Calculated properties

V_N–H pair near the SiO2/GaN heterointerface on the polar faces, 3.9 Å deep in GaN, interface 1, Ga-face (0001) GaN/SiO2 / r²SCAN (remark: one site in one model; the passivant doesn't stay bonded at the defect; not checked against measurements) / binding energy with respect to atomic H (positive = exothermic binding), q = +2 → +2 3.37 eV / energy released on binding a free H atom when E_F lies at the top of the GaN valence band 3.33 eV / binding energy with respect to free atomic hydrogen for a mid-gap Fermi level in GaN (positive means favourable) 2.15 eV
surface-hydroxylated (0001) α-Al2O3 (areal density of bridging OH = 15.3 nm⁻²), Al atom (in C2H6Al; bonded to 2 C, and to 2 O of the surface) of the adsorbed product of the step O-H* + AlMe3 → O-AlMe2* + CH4, adsorbed at an areal density of 0.73/nm² / PBEsol ΔSCF on r2SCAN+rVV10 geometries (remark: not checked against measurements; the product may have lower forms) / XPS chemical shift of Al 2p3/2 with respect to Al bound to 3 C in gaseous trimethylaluminium -2.15 eV
pseudomorphic Si0.5Ge0.5 on Si(001), Ge atom (bonded to 1 Si at 2.40 Å and 2 Ge at 2.44 to 2.58 Å; 2.1 Å from the defect's centre; 6.3 Å into the Si0.5Ge0.5 from the interface) at a Si vacancy (charge 0; 4.9 Å into the Si0.5Ge0.5 from the interface) in a stack / HSE (remark: one small model of the interface) / IAO atomic charge of germanium in the electronic ground state -0.05 e
h-BN in P6_3/mmc, C-on-B substitution next to N on the B site (C_{B}–N_{B}), at the measured lattice, charge 0, spin 1/2, about C1 symmetry, nucleus: C with 3 N at 1.28 to 1.42 Å, part of the defect, 2.89 Å from the atom with the most spin / r2SCAN on HSE06 geometries / atomic spin population (Voronoi partitioning) 0.038 electrons